Simulation summary

formula & symmetry & case & theory & calculated VBM–CBM gap [eV] \\
\hline
Lu2Cl3I3 & #174 & - & DD-RSH-CAM & 4.0 \\
Mn2Sr2OTe2F2 & #139 & lattice fixed to that of Sr2Mn2OSe2F2 & DFT (LDA) & 0.0 \\
PtWZr6 & #139 & -2.4% strain along [110], no Poisson relaxation & AM05 & 0.0 \\
Cs2Sb2STe2Se & #1 & - & TPSS & 1.5 \\
SrIrFeGe2 & I-4m2 & - & hybrid DFT (HSE06) & 0.0 \\
AuNaF2 & #11 & - & optB86b-vdW & 0.0 \\
YLa3Sb2Se2 & #6 & - & DFT (PBEsol) & 0.0 \\
Ga2Sc4N & #139 & lattice fixed to that of Y4Ga2N & hybrid DFT (HSE06) & 0.0 \\
GaAlIn2As2Sb2 & #6 & - & hybrid DFT (HSE06) & 0.5 \\
Ga4BAs5 & #160 & -1% [11-20] uniaxial strain & PBE0 & 1.3 \\
Al2PSb & #26 & under biaxial strain of +1% in the (001) plane & DFT (r2SCAN) & 1.1 \\
AlIrRuHf & #216 & lattice fixed to that of TiRuIrAl & hybrid DFT (HSE06) & 0.8 \\